{"compound": "Ni adatom on Al(110)", "method": "r²SCAN+rVV10", "nearest-neighbor Al distance at the saddle point of the minimum-barrier hop [Å]": 2.29, "height above the topmost atom of the clean surface at the saddle point of the lowest-barrier hop [Å]": 0.53, "Bader charge at the saddle point of the lowest-barrier hop [e]": -2.16, "magnitude of the adatom's Hirshfeld magnetic moment (spin only) at the easiest hop's transition state [μB]": 0.00}